Calculated properties

Calculations on monoclinic W$_3$Ba$_2$O$_{10}$ (C2/m) with r2SCAN+U yield a hole mass (along b) of 0.79 m_e and a hole mass (at 6° from a) of 23 m_e.
With r2SCAN+rVV10, we obtain for triclinic ZrAg$_2$Rb$_2$Se$_3$S (P1) a hole mass (at 7° from [110]) of 0.73 m_e, a hole mass (at 7° from [1−10]) of 0.88 m_e and a hole mass (normal to the ab plane) of 1.7 m_e.